{"compound": "aqueous [Hg(C2H8N2)2]²⁺", "system": "roughly tetrahedral, singlet, ligand bound by 4 amine N; ligand, in any protonation state: ethylenediamine", "method": "ωB97M-V/SMD//B3LYP-D4 with no outer waters", "minimum Hg–N(amine) Wiberg bond order": 0.20, "max WBI(Hg–N_amine) to the ligand": 0.22}